First-principles data

Task: estimate the r2SCAN result for RhZn2Ga in P2_1/m.
Answer: nearest-neighbour spacing d(Zn–Zn) 2.42 Å and Rh–Ga nearest-neighbor distance 2.54 Å

Task: estimate the r²SCAN+U result for BaSrPbMn2Al9O20 in P1.
Answer: Al–O nearest-neighbor distance 1.74 Å, Mn–O nearest-neighbor distance 1.86 Å, Pb–O nearest-neighbor distance 2.36 Å, Sr–O nearest-neighbor distance 2.48 Å and Ba–O nearest-neighbor distance 2.65 Å

Q: What does r2SCAN give for Nb11W in Immm?
A: The Nb–W nearest-neighbor distance is 2.81 Å and the nearest-neighbour spacing d(Nb–Nb) is 2.83 Å.

Q: What does r2SCAN give for Ti2Zn3Ga in Pmm2?
A: The nearest-neighbour spacing d(Zn–Zn) is 2.41 Å, the Zn–Ga nearest-neighbor distance is 2.45 Å, the Ti–Ga nearest-neighbor distance is 2.82 Å and the Ti–Zn nearest-neighbor distance is 2.82 Å.

Q: What does r²SCAN+U give for Li2CoSi2O6 in Fdd2?
A: The Si–O nearest-neighbor distance is 1.60 Å, the Li–O nearest-neighbor distance is 1.89 Å and the Co–O nearest-neighbor distance is 1.95 Å.

Q: What does r2SCAN give for Ti6Ge2Si in P-62m?
A: The Ti–Si nearest-neighbor distance is 2.48 Å and the Ti–Ge nearest-neighbor distance is 2.61 Å.

Task: estimate the r2SCAN result for ordered CaIn1.5Ga0.5 in Pmm2.
Answer: In–Ga nearest-neighbor distance 2.69 Å, nearest-neighbour spacing d(In–In) 2.81 Å, Ca–In nearest-neighbor distance 3.28 Å and Ca–Ga nearest-neighbor distance 3.32 Å

Q: What does r2SCAN give for ZrTiSbP in P-3m1?
A: The Ti–P nearest-neighbor distance is 2.49 Å, the Zr–P nearest-neighbor distance is 2.58 Å and the Ti–Sb nearest-neighbor distance is 2.82 Å.

Task: estimate the r2SCAN result for Hf3RuIr2 in Cmmm.
Answer: Hf–Ru nearest-neighbor distance 2.80 Å and Hf–Ir nearest-neighbor distance 2.81 Å

Q: What does r2SCAN give for Ti5AlSn3 in P6_3/mcm?
A: The Ti–Al nearest-neighbor distance is 2.63 Å, the nearest-neighbour spacing d(Ti–Ti) is 2.79 Å and the Ti–Sn nearest-neighbor distance is 2.81 Å.

Task: estimate the r²SCAN+rVV10 result for C15H17FN2O2 in P-1.
Answer: C–H nearest-neighbor distance 1.08 Å, C–O nearest-neighbor distance 1.22 Å, C–N nearest-neighbor distance 1.29 Å, C–F nearest-neighbor distance 1.35 Å and nearest-neighbour spacing d(C–C) 1.38 Å

Task: estimate the r2SCAN result for AuZn4 in I4/m.
Answer: nearest-neighbour spacing d(Zn–Zn) 2.69 Å and Au–Zn nearest-neighbor distance 2.76 Å

Q: What does r2SCAN give for LaPdCuP2 in I-4m2?
A: The nearest-neighbour spacing d(P–P) is 2.32 Å, the Cu–P nearest-neighbor distance is 2.46 Å, the Pd–P nearest-neighbor distance is 2.46 Å and the La–P nearest-neighbor distance is 3.16 Å.

Q: What does r2SCAN give for Mg14ZrNi in P-6m2?
A: The Mg–Ni nearest-neighbor distance is 2.92 Å, the nearest-neighbour spacing d(Mg–Mg) is 2.99 Å and the Mg–Zr nearest-neighbor distance is 3.13 Å.

Q: What does r²SCAN+rVV10 give for Pb2In3PaSe6 in C2/m?
A: The Pa–Se nearest-neighbor distance is 2.78 Å, the Pb–Se nearest-neighbor distance is 3.05 Å and the In–Se nearest-neighbor distance is 3.11 Å.

Q: What does r²SCAN+rVV10 give for BaCeCuTeSe2 in Cmcm?
A: The Cu–Se nearest-neighbor distance is 2.47 Å, the Cu–Te nearest-neighbor distance is 2.66 Å, the Ce–Se nearest-neighbor distance is 2.98 Å and the Ba–Se nearest-neighbor distance is 3.29 Å.